DFT results

When a neutral Sc vacancy in Sc5Si3 (P63/mcm) (site 4d at 1/3 2/3 0, Sc-rich) is calculated with r2SCAN, the energy of formation with atoms fixed at their unrelaxed positions is 3.07 eV and the Δμ_tot is 0.0 μ_B.
We ran r2SCAN on the (10-10) surface of beta-Nb2C (P-31m) (ending in half a plane of Nb2C over Nb2C) and found that its vertical relaxation of surface niobium (negative towards the centre of the slab) is -0.21 Å and its vertical relaxation of surface carbon (negative towards the centre of the slab) is -0.11 Å.